Calculated properties

formula	case	theory	remark	result
bilayer of PtSSe (S-Pt-Se from the bottom) in AbC AcB stacking	sites lettered from the bottom, anions in capitals	optB86b-vdW	not checked against measurements	valence band edge referenced to the upper vacuum level -4.995 eV; vacuum-aligned CBM (top-side vacuum reference) -4.294 eV
a bilayer of ZrSSe (S-Zr-Se from the bottom) on ZrS2 in AbC AbC stacking	sites lettered from the bottom, anions in capitals, strained to a common lattice	r2SCAN+rVV10	not checked against measurements	energy of the valence band top at the Gamma point measured from the vacuum level above -6.199 eV; wavefunction weight on layer 1 from the bottom at the valence band edge E$_{v}$ 0.00 %; wavefunction weight on layer 2 from the bottom at the valence band edge E$_{v}$ 100 %; CBM energy at the M point referenced to the top-surface vacuum level -5.320 eV; layer-projected weight of the conduction band minimum (CBM) on layer 1 from the bottom 78 %; layer-projected weight of the conduction band minimum (CBM) on layer 2 from the bottom 22 %
bilayer of GaSe-type Ga2SSe (Se-Ga-Ga-S from the bottom) on SnS2 in AbC AbbA stacking	sites lettered from the bottom, anions in capitals, strained to a common lattice	DFT-LDA	not checked against measurements	valence band edge referenced to the upper vacuum level -6.159 eV; vacuum-aligned CBM (top-side vacuum reference) -5.510 eV
monolayer H-WTe$_{2}$ on a polar CuInP$_{2}$S$_{6}$ monolayer	√3×√3 on 1×1 cells, rotated by 30°, the polar layer strained to fit, the polar layer's dipole towards H-WTe2, which lies on its side with the Cu	HSE06 on r2SCAN+rVV10 geometries	not checked against measurements	valence band maximum relative to the vacuum above, at Γ in the supercell's folded zone -5.017 eV; wavefunction weight on layer 1 from the bottom at the valence band edge E$_{v}$ 0.00 %; wavefunction weight on layer 2 from the bottom at the valence band edge E$_{v}$ 100 %; conduction band minimum at the supercell Γ point relative to the vacuum level above -3.602 eV; layer-projected weight of the conduction band minimum (CBM) on layer 1 from the bottom 95 %; layer-projected weight of the conduction band minimum (CBM) on layer 2 from the bottom 5 %